Task: estimate the GGA-PBEsol result for Li6AsO5Cl [F-43m].
Answer: conduction-band effective mass 0.55 m₀

Task: estimate the r²SCAN+D3(BJ) result for an atomically thin sheet of InGa5Te6 (biaxial in-plane strain ε = +2.4%).
Answer: conduction-band effective mass 0.23 m₀

Q: What does GGA-PBEsol give for YSc4InN6 [C2/m] (remark: doubtful)?
A: The conduction-band effective mass is 0.31 m₀.

Q: What does LDA give for ordered Mg0.25Zn0.75O [P3m1]?
A: The conduction-band effective mass is 0.19 m₀.

Task: estimate the PW91 result for pyrochlore Lu2Zr2O7 [Fd-3m].
Answer: conduction-band effective mass 0.57 m₀

Q: What does r²SCAN+rVV10 give for Ge2As2Te5 [P-3m1] (+1.2% (0001) biaxial strain) (remark: doubtful: the gap is so narrow that the bands may be inverted)?
A: The conduction-band effective mass is 0.07 m₀.

Q: What does LDA give for AlTaO4 [Cmc21] (-3% uniaxial strain along [001]) (remark: doubtful)?
A: The conduction-band effective mass is 2.23 m₀.

Q: What does GGA-PBE give for Ga2Al2BP5 [R3m]?
A: The conduction-band effective mass is 0.22 m₀.

Task: estimate the LDA result for Ge2SbInS5 [P3m1].
Answer: conduction-band effective mass 0.43 m₀

Q: What does rSCAN give for an atomically thin sheet of CdSeMoO6 (biaxial in-plane strain ε = +1.5%) (remark: doubtful)?
A: The conduction-band effective mass is 3.15 m₀.

Q: What does vdW-DF-C09 give for ordered WS0.5Se1.5 [P3m1] (-1.5% uniaxial deformation along [1-100]) (remark: doubtful)?
A: The conduction-band effective mass is 0.47 m₀.

Q: What does GGA-PBE give for ordered GaP0.6As0.4 [R3m]?
A: The conduction-band effective mass is 0.06 m₀.

Q: What does GLLB-SC give for ordered MoSe0.25Te1.75 [Pm] (-1.5% (001) biaxial strain) (remark: doubtful)?
A: The conduction-band effective mass is 0.47 m₀.

Task: estimate the AM05 result for In2GaBAs4 [I-4] (+1% biaxial strain in the (100) plane).
Answer: conduction-band effective mass 0.04 m₀

Q: What does r²SCAN give for α-quartz SiO2 [P3221] (+1% biaxial strain in the (0001) plane)?
A: The conduction-band effective mass is 0.50 m₀.
In the lab, SiO2 (amorphous) shows an electron mass of 0.5 m_e (film, tunnelling effective mass, thermally grown thin oxide, Fowler-Nordheim tunnelling).

Q: What does GGA-PBEsol give for GeC2O6 [C222]?
A: The conduction-band effective mass is 0.76 m₀.